Task: estimate the HSE03 result for an ultrathin sheet of molybdenum disulfide (at the lattice parameters of MoSe₂).
Answer: ionisation energy 6.1 eV

Q: What does r2SCAN give for a sheet of SnSe2 (+3% biaxial strain in its plane)?
A: The ionisation energy is 6.6 eV.

Task: estimate the r2SCAN result for an ultrathin sheet of MoSTe (uniaxial Δa/a0 = -1%, with a the shortest lattice vector) (remark: doubtful).
Answer: ionisation energy 6.1 eV

Q: What does HSE06 give for an ultrathin sheet of BiSbTe₃ (biaxially strained in plane by +4.5%) (remark: doubtful)?
A: The ionisation energy is 5.7 eV.